Computed values

Calculations on Ta2S3 in P-31m, trigonal with DFT-r2SCAN yield a net magnetic moment μ of 0.00 μ_B/atom.
Calculations on SrCuScTe3 in Cmcm with r²SCAN+rVV10 yield a density of 5.83 g/cm³, a signed distance to the hull of all other phases (positive above) of -7 meV/atom and an energy of cohesion of 4.27 eV atom⁻¹.
With r²SCAN+rVV10, we obtain for Cs2FeCrF8 in P-62m, hexagonal a B_0 of 38 GPa.
With DFT-r2SCAN, we obtain for AgSbO3 in Fd-3m a ΔE_f of -1.15 eV atom⁻¹.
Calculations on LuMnNi3Cu in R3m, rhombohedral with DFT-r2SCAN yield a net magnetic moment μ of 0.80 μ_B/atom.
With DFT-r2SCAN, we obtain for Zr2CP in P6_3/mmc, hexagonal a volume of 15.8 Å3/atom.
Calculations on ordered InSb0.25As0.75 in P-43m, cubic with r²SCAN+rVV10 yield a density of 5.63 g/cm³, a signed distance to the hull of all other phases (positive above) of 18 meV/atom and an energy of cohesion of 3.12 eV atom⁻¹.
Calculations on silver aluminum oxide in Pna2_1, orthorhombic with DFT-PBE yield a density of 5.26 g/cm³, a signed distance to the hull of all other phases (positive above) of 78 meV/atom and an energy of cohesion of 4.92 eV atom⁻¹.